Simulation summary

When a Li-for-Si substitution in sinoite (disilicon dinitride oxide) (using elemental reference phases for the atomic chemical potentials) is calculated with HSE06 hybrid DFT (remark: not checked against measurements), the formation energy ΔE$_{f}$ with the Fermi level at the center of the bandgap is 5.80 eV, the most stable charge state with the Fermi level at midgap is -3 e, the E$_{form}$ at the VBM (q = +3) is 5.67 eV, the E$_{form}$ at the VBM (q = +1) is 7.17 eV, the E$_{form}$ at the VBM (q = -1) is 10.51 eV and the E$_{form}$ at the VBM (q = -2) is 12.80 eV.
When a Mo interstitial in monoclinic zirconia (using elemental reference phases for the atomic chemical potentials) is calculated with r2SCAN with HSE06 band edges (remark: a lower state may be missing; an unsure finite-size correction; not checked against measurements), the formation energy ΔE$_{f}$ with the Fermi level at the center of the bandgap is 2.92 eV and the most stable charge state with the Fermi level at midgap is 3 e.
We ran HSE06 hybrid DFT on a B-for-O substitution in zircon-type hafnium silicate (using elemental reference phases for the atomic chemical potentials) (remark: not checked against measurements) and found that its formation energy ΔE$_{f}$ with the Fermi level at the center of the bandgap is 8.35 eV, its most stable charge state with the Fermi level at midgap is 3 e, its E$_{form}$ at the VBM (q = +3) is -2.48 eV, its E$_{form}$ at the VBM (q = +2) is 1.27 eV, its E$_{form}$ at the VBM (q = +1) is 5.11 eV and its E$_{form}$ at the VBM (q = -1) is 14.60 eV.
We ran r2SCAN+rVV10 with HSE06 band edges on a N interstitial in 2H-molybdenum disulfide (using elemental reference phases for the atomic chemical potentials) (remark: a lower state may be missing; not checked against measurements) and found that its formation energy ΔE$_{f}$ with the Fermi level at the center of the bandgap is 2.54 eV and its most stable charge state with the Fermi level at midgap is -1 e.
When an Au-for-Zn substitution in rhombohedral indium gallium zinc oxide (R3m, No. 160) (using elemental reference phases for the atomic chemical potentials) is calculated with rev-vdW-DF2 with HSE06 band edges (remark: not checked against measurements), the formation energy ΔE$_{f}$ with the Fermi level at the center of the bandgap is 4.20 eV and the most stable charge state with the Fermi level at midgap is 1 e.
We ran HSE06 hybrid DFT on a Ca-for-Al substitution in monoclinic Al$_{7}$InN$_{8}$ (Cm, No. 8) (chemically ordered alloy, 2a site, 4 N neighbors, mean bond length 1.91 Å, elemental reservoirs) (remark: not checked against measurements) and found that its formation energy ΔE$_{f}$ with the Fermi level at the center of the bandgap is 2.84 eV, its most stable charge state with the Fermi level at midgap is -1 e, its E$_{form}$ at the VBM (q = 0) is 4.26 eV and its E$_{form}$ at the VBM (q = -1) is 5.11 eV.
We ran r2SCAN with HSE06 band edges on a P-for-Ge substitution in rutile germanium dioxide (using elemental reference phases for the atomic chemical potentials) (remark: not checked against measurements) and found that its formation energy ΔE$_{f}$ with the Fermi level at the center of the bandgap is -0.33 eV and its most stable charge state with the Fermi level at midgap is 1 e.
We ran r2SCAN with HSE06 band edges on a Cu interstitial in germanium-I (using elemental reference phases for the atomic chemical potentials) (remark: an unsure finite-size correction; a lower state may be missing; not checked against measurements) and found that its formation energy ΔE$_{f}$ with the Fermi level at the center of the bandgap is 1.89 eV and its most stable charge state with the Fermi level at midgap is 1 e.
When a B-for-Ti substitution in tetragonal barium titanate (P4mm, No. 99) (using elemental reference phases for the atomic chemical potentials) is calculated with rev-vdW-DF2 with HSE06 band edges (remark: the perfect host is probably unstable at 0 K; not checked against measurements), the formation energy ΔE$_{f}$ with the Fermi level at the center of the bandgap is 4.41 eV and the most stable charge state with the Fermi level at midgap is -1 e.
When a Cl-for-O substitution in tetragonal zinc orthostannate (P4$_{1}$22, No. 91) (8d site, nearest neighbors 3 Zn + 1 Sn, mean bond length 2.04 Å, Δμ = 0 relative to the pure elements) is calculated with rev-vdW-DF2 with HSE06 band edges (remark: not converged with the cell's size; not checked against measurements), the formation energy ΔE$_{f}$ with the Fermi level at the center of the bandgap is 1.06 eV and the most stable charge state with the Fermi level at midgap is 1 e.
We ran HSE06 hybrid DFT on a Ni-for-B substitution in h-boron nitride (using elemental reference phases for the atomic chemical potentials) (remark: a hybrid suits this metal reservoir poorly; not checked against measurements) and found that its formation energy ΔE$_{f}$ with the Fermi level at the center of the bandgap is 6.33 eV, its most stable charge state with the Fermi level at midgap is -1 e, its E$_{form}$ at the VBM (q = +1) is 6.03 eV, its E$_{form}$ at the VBM (q = 0) is 6.60 eV, its E$_{form}$ at the VBM (q = -1) is 9.09 eV and its E$_{form}$ at the VBM (q = -2) is 14.55 eV.
We ran r2SCAN with HSE06 band edges on an As-for-Al substitution in monoclinic Al$_{7}$GaN$_{8}$ (Cm, No. 8) (chemically ordered alloy, 2a site, 4 N neighbors, mean bond length 1.90 Å, elemental reservoirs) (remark: not checked against measurements) and found that its formation energy ΔE$_{f}$ with the Fermi level at the center of the bandgap is 5.57 eV and its most stable charge state with the Fermi level at midgap is 2 e.
We ran r2SCAN with HSE06 band edges on a Fe-for-C substitution in 3C-silicon carbide (using elemental reference phases for the atomic chemical potentials) (remark: not checked against measurements) and found that its formation energy ΔE$_{f}$ with the Fermi level at the center of the bandgap is 4.96 eV and its most stable charge state with the Fermi level at midgap is 1 e.
When a W interstitial in tetragonal GeSi$_{3}$ (P$\bar{4}$m2, No. 115) (ordered alloy, chemical potentials referenced to the elemental phases) is calculated with rev-vdW-DF2 with HSE06 band edges (remark: a lower state may be missing; not checked against measurements), the formation energy ΔE$_{f}$ with the Fermi level at the center of the bandgap is 3.50 eV and the most stable charge state with the Fermi level at midgap is 0.00 e.
When a Si-for-S substitution in hexagonal cadmium sulfide (using elemental reference phases for the atomic chemical potentials) is calculated with rev-vdW-DF2 with HSE06 band edges (remark: not checked against measurements), the formation energy ΔE$_{f}$ with the Fermi level at the center of the bandgap is 4.18 eV and the most stable charge state with the Fermi level at midgap is 0.00 e.
When a Ni interstitial in wurtzite cadmium selenide (using elemental reference phases for the atomic chemical potentials) is calculated with r2SCAN+rVV10 with HSE06 band edges (remark: a lower state may be missing; not checked against measurements), the formation energy ΔE$_{f}$ with the Fermi level at the center of the bandgap is 1.24 eV and the most stable charge state with the Fermi level at midgap is 1 e.
When a Si-for-Pb substitution in rhombohedral PZT 50/50 (R3m, No. 160) (Wyckoff site 3a, coordination number 9 with O ligands, mean distance 2.77 Å, each chemical potential equal to the energy per atom of the pure element) is calculated with HSE06 hybrid DFT (remark: not checked against measurements), the formation energy ΔE$_{f}$ with the Fermi level at the center of the bandgap is -2.20 eV, the most stable charge state with the Fermi level at midgap is 2 e, the E$_{form}$ at the VBM (q = +2) is -6.13 eV and the E$_{form}$ at the VBM (q = 0) is -0.40 eV.
When a F interstitial in B-tantalum pentoxide (C2/c, No. 15) (using elemental reference phases for the atomic chemical potentials) is calculated with HSE06 hybrid DFT (remark: a lower state may be missing; not checked against measurements), the formation energy ΔE$_{f}$ with the Fermi level at the center of the bandgap is 0.08 eV, the most stable charge state with the Fermi level at midgap is -1 e and the E$_{form}$ at the VBM (q = -1) is 2.46 eV.
When a Gd-for-Zr substitution in orthorhombic HZO (Cmmm, No. 65) (using elemental reference phases for the atomic chemical potentials) is calculated with r2SCAN with HSE06 band edges (remark: the guest's 4f shell is frozen; not checked against measurements), the formation energy ΔE$_{f}$ with the Fermi level at the center of the bandgap is 1.23 eV and the most stable charge state with the Fermi level at midgap is -1 e.
When a Mo interstitial in zinc-blende aluminum antimonide (using elemental reference phases for the atomic chemical potentials) is calculated with r2SCAN+rVV10 with HSE06 band edges (remark: a lower state may be missing; not checked against measurements), the formation energy ΔE$_{f}$ with the Fermi level at the center of the bandgap is 2.69 eV and the most stable charge state with the Fermi level at midgap is 0.00 e.
We ran HSE06 hybrid DFT on a Cu-for-Ge substitution in triclinic Ge$_{4}$SSe$_{3}$ (P$\bar{1}$, No. 2) (ordered alloy, Wyckoff position 2i, coordination 1 S + 2 Se, d$_{avg}$ = 2.53 Å, Δμ = 0 relative to the pure elements) (remark: not checked against measurements) and found that its formation energy ΔE$_{f}$ with the Fermi level at the center of the bandgap is -0.17 eV, its most stable charge state with the Fermi level at midgap is -1 e, its E$_{form}$ at the VBM (q = 0) is 0.49 eV and its E$_{form}$ at the VBM (q = -1) is 0.56 eV.
When a Nb-for-Mo substitution in 2H-molybdenum ditelluride (P6$_{3}$/mmc, No. 194) (using elemental reference phases for the atomic chemical potentials) is calculated with HSE06 hybrid DFT (remark: a hybrid suits this metal reservoir poorly; not checked against measurements), the formation energy ΔE$_{f}$ with the Fermi level at the center of the bandgap is -1.05 eV, the most stable charge state with the Fermi level at midgap is -1 e, the E$_{form}$ at the VBM (q = 0) is -0.63 eV and the E$_{form}$ at the VBM (q = -1) is -0.44 eV.
We ran r2SCAN with HSE06 band edges on a Mo-for-Y substitution in yttrium aluminum garnet (YAG) (using elemental reference phases for the atomic chemical potentials) (remark: not checked against measurements) and found that its formation energy ΔE$_{f}$ with the Fermi level at the center of the bandgap is 6.36 eV and its most stable charge state with the Fermi level at midgap is 1 e.
When an Al-for-Dy substitution in bixbyite dysprosium oxide (Wyckoff site 8a, coordination number 6 with O ligands, mean distance 2.28 Å, each chemical potential equal to the energy per atom of the pure element) is calculated with HSE06 hybrid DFT (remark: the guest's 4f shell is frozen; not checked against measurements), the formation energy ΔE$_{f}$ with the Fermi level at the center of the bandgap is 2.62 eV, the most stable charge state with the Fermi level at midgap is 0.00 e, the E$_{form}$ at the VBM (q = +4) is 0.65 eV, the E$_{form}$ at the VBM (q = +3) is 0.85 eV, the E$_{form}$ at the VBM (q = +2) is 1.13 eV and the E$_{form}$ at the VBM (q = 0) is 2.62 eV.